[HSE06 on r2SCAN geometries] amorphous InGaZnO4 of low density (4.75 g/cm³), In atom (neighbours O at 2.06, 2.06, 2.10, 2.16 and 2.35 Å; nearest metal Ga at 3.17 Å; 6.18 Å from the defect) at an O vacancy (charge +1; the missing O was bonded to 1 In, 1 Ga and 2 Zn; nearest metals Ga at 2.0 Å, In at 2.1 Å, Zn at 2.7 Å, Zn at 2.8 Å and In at 3.3 Å) (remark: not checked against measurements; a learned potential made the glass; this method's Ga and In couplings were 30 to 70% too small in two measured radicals; the isotropic part lacks core polarization; this form is never the stable one in HSE06): Fermi contact term for ¹¹⁵In = 73.6 MHz, ¹¹⁵In A-tensor principal value (smallest by absolute value) = 71.2 MHz, ¹¹⁵In hyperfine coupling tensor principal component (intermediate in magnitude) = 71.4 MHz, principal value of A(¹¹⁵In) with the largest magnitude = 78.2 MHz
[HSE06 on r2SCAN geometries] amorphous indium gallium zinc oxide with an atomic ratio of In:Ga:Zn = 1:1:2, In atom (neighbours O at 2.07, 2.15, 2.18, 2.22, 2.23 and 2.33 Å; nearest metal Zn at 2.99 Å; 4.77 Å from the defect) at an O vacancy holding one H (charge 0; as H on metal; the missing O was bonded to 2 In and 2 Zn; nearest metals In at 2.0 Å, Zn at 2.1 Å, In at 2.2 Å, Zn at 2.2 Å and Zn at 3.5 Å) (remark: not checked against measurements; a learned potential made the glass; this method's Ga and In couplings were 30 to 70% too small in two measured radicals; the isotropic part lacks core polarization; this form is never the stable one in HSE06): Fermi contact term for ¹¹⁵In = 59.6 MHz, ¹¹⁵In A-tensor principal value (smallest by absolute value) = 59.0 MHz, ¹¹⁵In hyperfine coupling tensor principal component (intermediate in magnitude) = 59.3 MHz, principal value of A(¹¹⁵In) with the largest magnitude = 60.6 MHz